Computed values

[r2SCAN meta-GGA] Rb2TlMgF5 [Immm, no. 71]: heat of formation = -2.98 eV/atom
[r2SCAN meta-GGA] HfZr3Co4 [Pmmm, no. 47]: heat of formation = -0.34 eV/atom
[r2SCAN+rVV10] RbInSnBr6 [P312, no. 149]: heat of formation = -1.14 eV/atom
[r2SCAN meta-GGA] LaNi4Zn [F-43m, no. 216]: heat of formation = -0.23 eV/atom
[r2SCAN meta-GGA] Ca2PdGa3 [Fmmm, no. 69]: heat of formation = -0.64 eV/atom
[r2SCAN+U] Rb4Np3PuO12 [C2/m, no. 12]: heat of formation = -2.90 eV/atom
[r2SCAN+rVV10] K6WAs4 [P63mc, no. 186]: heat of formation = -0.56 eV/atom
[r2SCAN meta-GGA] Sc2TiPt2In3 [Amm2]: heat of formation = -0.85 eV/atom